| formula | theory | remark | S (undoped, τ ∝ 1/DOS, 600 K) [μV K⁻¹] | S (undoped, τ ∝ 1/DOS, 900 K) [μV K⁻¹] |
|---|---|---|---|---|
| zinc blende cadmium selenide | r2SCAN + spin-orbit coupling | The undoped crystal's own electrons and holes change the coefficient by 10 μV/K or more up to 10¹⁸ per cm³ at 900 K, and the second set's often at heavier doping and lower temperature too. Those values hang on the gap, and on giving electrons and holes the same relaxation time. r2SCAN usually makes a gap too narrow. HSE06 gives these bands a gap of 1.39 eV | -785 | -515 |